First-principles data

Formula & System & Functional & Remark & Result \\
\hline
cubic NZr & point defect In_Zr & RPBE & not checked against measurements & isotropic principal value of the elastic dipole (positive if it expands the crystal) 3.8 eV \\
amorphous oxide with a metal composition of In:Ga:Zn = 4:2:3 & O atom (bonded to 2 In and 1 Ga; 2.53 Å from the defect) at interstitial H (charge -1; as H on metal; nearest metals In at 1.8 Å, In at 2.2 Å, Zn at 2.4 Å, In at 2.5 Å and In at 3.1 Å) & HSE06 on r2SCAN geometries & such values missed their lab check; a learned potential made the glass; usually not the lowest form at this charge & quadrupole coupling C_Q of ¹⁷O 5.34 MHz \\
OH-terminated amorphous HfO₂ (6.7 OH nm⁻²) & reaction OH* + MeSH → SMe* + H2O (MeSH = methanethiol), surface cell area 1.19 nm² & r2SCAN+rVV10 & this method missed its lab check on barriers; an unconfirmed saddle; one patch of a glass that a learned potential made; the saddle may be that of another motion & activation barrier (from the adsorbed state) 0.40 eV; transition-state energy (relative to the separated reactants) -0.46 eV \\
single gas-phase pair of neutral B and Tl atoms & lowest state found, classical two-body scattering using the repulsive portion of V(R), COM collision energy & scalar-relativistic Hartree-Fock & not checked against measurements & momentum-transfer cross section (at 100 eV) 2.84 Å²; momentum-transfer cross section (at 300 eV) 1.63 Å²; momentum-transfer cross section (at 1000 eV) 0.789 Å²; momentum-transfer cross section (at 3000 eV) 0.355 Å² \\
H_i near the a-HfO₂/a-InGaZn₄O₇ interface & 2.7 Å from interface 1 in a-HfO₂, bonded to 1 O for q = +1 and to 1 Ga + 1 Zn for q = -1 & hybrid DFT (HSE06) & one site in one model; its depth differs with its charge; this method missed its lab check & effective correlation energy U (charge 0) -4.50 eV \\
transition state of the gas-phase reaction RuCp2 + Si(OH)(NH2)3 → Ru(OSi(NH2)3)Cp + CpH & singlet path; second reactant: a molecular model of a silanol on nitride; surface modeled: silicon nitride & ωB97X-D3(BJ) & another of the model's groups binds in the highest saddle, which may lie too low & Ru-C distance (breaking bond) 2.39 Å; Ru-C Mayer bond order (breaking bond) 0.85; H-O distance (breaking bond) 1.24 Å; H-O Mayer bond order (breaking bond) 0.38; Ru-O distance (forming bond) 2.18 Å; Ru-O Mayer bond order (forming bond) 0.37 \\
F in place of one Si atom in the top plane of the Si-terminated hexagonal MoSi2(10-11) surface & F relaxes off the site & rev-vdW-DF2 & this method missed its lab check on pure metals; metastable, as the impurity lies lower away from the site & substitution energy (F taken from gaseous HF minus ½ H2, Si returned to solid Si) 0.39 eV; segregation energy (from the like site 4.5 Å deep, negative if this site is favored) -2.82 eV \\
NH₂/NH-terminated amorphous Si₃N₄ (4.3 NH₂/nm², 4.3 NH/nm²) & reaction Co(CO)3(NO) → Co(CO)2(NO)* + CO, 1.16 nm² slab cell, gas phase at 10 Pa & transition-state theory on r2SCAN+rVV10 & this method missed its lab check on sticking probabilities; its edge-sharing tetrahedra may be unusually reactive; one patch of a glass that a learned potential made; the adsorbed and transition states count from slightly different forms of the surface; the slab has a lower form & Arrhenius activation energy of the reaction from the adsorbed state (250 °C) 1.09 eV; log10 of the prefactor of the reaction from the adsorbed state in s⁻¹ (250 °C) 12.8; log10 of the rate constant of the reaction from the adsorbed state in s⁻¹ (250 °C) 2.3 \\
Mg and Ti co-doped wurtzite AlN (8.33% and 8.33% of cation sites, respectively) & (0001)-oriented film at +3% biaxial strain, single Al₄₀Mg₄Ti₄N₄₈ special quasirandom structure & DFT-PBEsol & not checked against measurements & static permittivity perpendicular to c (at fixed strain) 9.74; static permittivity along c (at fixed strain) 13.36 \\
Σ11(113)[1-10] symmetric tilt GB in fcc Rh & - & DFT (r2SCAN) & - & radius of the largest interstitial hole, to the nearest nucleus 2.05 Å \\
phenol adsorbed on α-cristobalite SiO2(101) with 4.9 single silanols per nm² & coverage 0.61 per nm², intact & r2SCAN+rVV10 & - & shortest hydrogen bond (O-H···O, from the adsorbate's H to the acceptor) 1.75 Å; largest change in O-H bond length on adsorption 0.019 Å \\
gas-phase protolysis Cu(iPr-amd) + HCl → CuCl + HiPr-amd & HiPr-amd: N,N'-diisopropylacetamidine, iPr-amd: N,N'-diisopropylacetamidinate & PW6B95-D3(BJ)//ωB97X-D3(BJ) & the same calculation in ωB97M-V missed its lab check on transition metals' reaction enthalpies & reaction enthalpy at 298 K -69.4 kJ/mol \\